monoclinic (P21/c) HfO2 with Er on 6.25% of the cation sites and compensating vacancies on 1.56% of the O sites (clamped to the polar phase's (111) plane at 0% biaxial strain, in its own lowest orientation, one quasi-random Hf30Er2O63 cell) was studied in r2SCAN+rVV10 (remark: not checked against measurements; the monoclinic phase is strongly distorted), where its smallest pseudocubic lattice constant equals 5.073 Å, its intermediate axis length of the pseudocubic unit cell equals 5.174 Å and its longest pseudocubic lattice constant equals 5.377 Å.

Within r2SCAN+rVV10, a free-standing (100) film of 8 cation layers cut from tetragonal (P42/nmc) ZrO2 (indexed on a 3.6 × 3.6 × 5.2 Å cell, at -3% biaxial strain, bare) (remark: not checked against measurements; the film left that phase as it relaxed, and what it became depends on the search) is found to have a layer-averaged cation Bader charge (cation layer 1 from the surface, mean of top and bottom) of 2.62 e, a layer-averaged cation Bader charge (cation layer 2 from the surface, mean of top and bottom) of 2.66 e, a layer-averaged cation Bader charge (cation layer 3 from the surface, mean of top and bottom) of 2.69 e and a layer-averaged cation Bader charge (cation layer 4 from the surface, mean of top and bottom) of 2.68 e.

The band of the symmetric C-H stretch of CH3 bonded to C (one mode per cell) at the reacting site after the step O-H* + Si(nPr)(OMe)3 → O-Si(nPr)(OMe)2* + MeOH on a-SiO2 with 4.1 surface OH sites per nm² (1.5 nm² cell) was studied in DFT-PBEsol (remark: not checked against measurements; one small patch, and a learned potential made the glass; the product may have lower forms; rough, from few k-points), where its IR intensity per cell summed over both in-plane directions equals 21 km/mol.

The reaction Cl(surface) + HF(g) → F(surface) + HCl(g) on Si(111):Cl (one Cl per top Si atom) after 7.8 nm⁻² of the Cl is displaced by F (1.15 nm² cell) was studied in rev-vdW-DF2//r2SCAN+rVV10 (remark: r2SCAN+rVV10 missed its lab check on metals), where its mean ΔE_rxn from zero up to this coverage equals -0.12 eV and its average ΔE of reaction over the coverage range from 5.2 per nm² to the present coverage equals -0.11 eV.

In3Te4 (R-3m, #166) (r2SCAN structure) was studied in DFT-r2SCAN (remark: without dispersion, so weakly bound layers or chains may lie too far apart), where its average Fermi velocity equals 8.34 ×10⁵ m/s.

Within PBEsol ΔSCF on r2SCAN geometries, Al on Ga's site next to interstitial N in wurtzite GaN (P63mc) (charge -1, atom: Ga with 4 N at 1.80 to 1.96 Å, 1.8 Å from the defect) (remark: such values missed their lab check, which had only other elements) is found to have a Ga 2p binding energy shift with respect to the pristine bulk of -0.82 eV.

Within detailed balance with unit sticking on rev-vdW-DF2, CH3F adsorbed on Al-terminated Al3Ti(110) (remark: this method missed its lab check on binding energies) is found to have a log10 of the desorption rate constant in s⁻¹ at 200 °C of 12.3, a log10 of the desorption rate constant in s⁻¹ at 300 °C of 12.6 and a log10 of the desorption rate constant in s⁻¹ at 400 °C of 12.7.

cyclo[CH(SiI)CHCHCHCH]* → Cp(ads) + SiI* on the Si-terminated (10-12) surface of NbSi2 was studied in harmonic transition-state theory on optB88-vdW//rev-vdW-DF2 (remark: the same calculation in rev-vdW-DF2 missed its lab check on barriers; a pose with a barely broken bond is lower; the barrier may be too low, as DFT didn't follow the whole path), where its lg(k_rev/s⁻¹) at 300 °C, site-normalised, unit coverages equals 6.1.

the aqueous cleavage of the Si-Cl bond of SiH(SiH3)2-Cl (a cluster model of silicon after a halogen's etch) by F⁻ (3 further explicit waters, etchant at 1 mol/L, associative path) was studied in ωB97M-V/SMD//B3LYP-D4 (remark: this method missed its lab check; the change with temperature is unreliable; rough, as its top isn't a saddle), where its free energy of activation ΔG_act (80 °C, max. rise from reactants or any prior minimum) equals 40.8 kJ/mol and its log10 of the per-bond transition state theory rate in s⁻¹ at 80 °C in 1 M etchant equals 6.8.

Copper at the silicon position in Si2N2O (disilicon dinitride oxide) (Cmc21, #36) (charge +1, spin 2, about C1 symmetry, nucleus: Si with 1 O at 1.61 Å and 3 N at 1.71 to 1.74 Å, 3.19 Å from the atom with the most spin) was studied in r2SCAN on HSE06 geometries, where its spin density integrated over the atom's Voronoi cell equals -0.003 electrons.

the gas-phase oxidative addition of SiH2Cl2 to Co(CO)3 to form CoH(SiHCl2)(CO)3 was studied in PW6B95-D3(BJ)//ωB97X-D3(BJ) (remark: the same calculation in ωB97M-V missed its lab check on transition metals' reaction enthalpies; the bond is only partly broken in the product), where its enthalpy change of the reaction at 298 K equals -52.4 kJ/mol.

L12 TiPd3 (r2SCAN structure) was studied in LAK, where its ballistic conductance per unit area across the (001) plane equals 0.250 ×10¹⁵ S/m², its ballistic conductance per unit area across the (110) plane equals 0.253 ×10¹⁵ S/m² and its ballistic conductance per unit area across the (111) plane equals 0.252 ×10¹⁵ S/m².

Within r2SCAN ΔSCF, a Zn atom (neighbours O at 1.81, 1.86 and 1.98 Å; nearest metal Zn at 2.86 Å; 2.28 Å from the defect) at an O vacancy (charge +2; the missing O was bonded to 1 In and 3 Zn; nearest metals Zn at 2.0 Å, Zn at 2.0 Å, Zn at 2.3 Å, In at 2.7 Å and In at 3.3 Å) in non-crystalline In-Zn oxide of metal composition In:Zn = 2:1 (remark: not checked against measurements; a learned potential made the glass; without the cell's charged background, about 0.2 eV higher per unit of positive charge) is found to have a zinc 2p core-level binding energy minus its mean value in the film without defects of 0.72 eV.

P on Si's site next to P on Si's site in β-Si3N4 (P63/m) (charge -2) was studied in DFT-r2SCAN (remark: such values missed their lab check), where its initial-state N 1s core-level binding energy shift relative to the pristine crystal for an atom 3.7 Å from the defect center equals -0.10 eV, its initial-state Si 2p core-level binding energy shift relative to the pristine crystal for an atom 3.7 Å from the defect center equals -0.50 eV, its initial-state N 1s core-level binding energy shift relative to the pristine crystal for an atom 3.8 Å from the defect center equals -0.13 eV and its initial-state Si 2p core-level binding energy shift relative to the pristine crystal for an atom 4.0 Å from the defect center equals -0.62 eV.

Within r2SCAN+rVV10, the reaction F(g) → F(surface) on initially bare Si0.5Ge0.5(100), with buckled dimers (p(2×2)), after adsorbing 8.2 F per nm² (1.23 nm² cell) (remark: this method missed its lab check on metals; a rebuilt layer, which a real surface needn't reach; one random arrangement of the alloy) is found to have a mean ΔE_rxn from zero up to this coverage of -5.40 eV.

Within HSE06 on r2SCAN geometries, an O atom (bonded to 3 Ga at 1.85 to 1.89 Å) in non-crystalline In-Ga oxide of metal composition In:Ga = 1:5 (defect-free, quenched sample 2) (remark: such values missed their lab check; a learned potential made the glass) is found to have a ¹⁷O quadrupolar coupling constant C_Q of 4.78 MHz.

Within r2SCAN+rVV10, Mo(CO)6 adsorbed on a full inhibitor layer of bis(dimethylamino)dimethylsilane (bound by SiMe2(NMe2)2 + H* → SiC4H12N* + C2H7N; 1.8 per nm²) on a-Al2O3 slab with 7.2 surface OH per nm² (1.11 nm² cell) (remark: one patch of a glass that a learned potential made; the slab has a lower form) is found to have a shortest distance from the molecule's O to the surface's H of 2.35 Å, a h(Mo) of the precursor above the uppermost heavy atom of the unperturbed layer of 1.9 Å and a net QTAIM (Bader) charge of the adsorbed species of -0.03 e.

the pre-reactive complex for gas-phase ligand exchange between RuF5 and AlCl3 to form RuClF4 and AlCl2F (quartet) was studied in r2SCAN-D4//ωB97X-D3(BJ) (remark: not checked against measurements; spin-contaminated), where its enthalpy change from the free reactants at 298 K equals -80.2 kJ/mol.

the reaction 4 CoAl(s) + Co(iPr-dad)2(g) → 4 AlN(s) + 5 Co(s) + 8 C(s) + 8 CH4(g) (iPr-dad: 1,4-diisopropyl-1,4-diazabutadiene) was studied in rev-vdW-DF2 (remark: this method missed its lab check, putting depositions too far uphill), where its reaction energy without zero-point or thermal corrections equals -12.35 eV, its ΔG at 200 °C with each gas at 1 bar equals -17.13 eV, its ΔG at 300 °C with each gas at 1 bar equals -17.98 eV and its ΔG at 400 °C with each gas at 1 bar equals -18.80 eV.

Within DFT-PBEsol, HfO2 with the antipolar Pbca structure (clamped to the polar phase's (101) plane at +1% biaxial strain, in its own lowest orientation) (remark: not checked against measurements) is found to have a smallest pseudocubic lattice constant of 5.014 Å, an intermediate axis length of the pseudocubic unit cell of 5.068 Å and a longest pseudocubic lattice constant of 5.240 Å.

Within RPBE//rev-vdW-DF2, conversion of surface-bound cyclo[CH2CH2CHCHCH2CHCHCH] to cyclo[CH2CHCHCHCH2CHCHCH] by O adatoms, with OH* as co-product, on Rh(111) (remark: not checked against measurements) is found to have an energy change of the surface reaction, each species adsorbed on its own of 0.05 eV.

Within ωB97M-V//ωB97X-D3(BJ), gaseous MoMeCl (name: chloro(methyl)molybdenum) is found to have a Mo 4d component of the MO hosting the attached electron after geometry relaxation of the anion of 56 %, a Mo 5s component of the MO hosting the attached electron after geometry relaxation of the anion of 35 %, a C 2p component of the MO hosting the attached electron after geometry relaxation of the anion of 4 % and a root-mean-square radius of the excess electron's orbital at the optimized anion geometry of 1.7 Å.

H⁻ production by DEA to gas-phase BH(OH) with B(OH) as the neutral fragment was studied in CCSD(T)//ωB97X-D3(BJ) (remark: not checked against measurements), where its 0 K thermochemical threshold energy equals 1.54 eV.

Within LAK + Landauer transport, the Σ43 (335)[1-10] symmetric tilt grain boundary in CsCl-type NiAl (remark: the same calculation in r2SCAN missed its lab check on pure metals' clean boundaries; a lower structure may exist; may depend on the cell's size) is found to have an areal resistance of 0.534 fΩ m², an average probability of electron reflection of 36.1 % and an area-normalized Landauer conductance of 0.6762 ×10¹⁵ S/m².